an In vacancy near the interface of Al2O3 on cation-terminated In0.5Ga0.5As(001), 6.4 Å into the In0.5Ga0.5As from interface 2, the lower cation-terminated (001) face of In0.5Ga0.5As against Al2O3, at a site bonded to 4 As | r²SCAN (remark: one site in one model; the same calculation in HSE06 missed its lab check) | effective correlation energy U (charge -2) 0.37 eV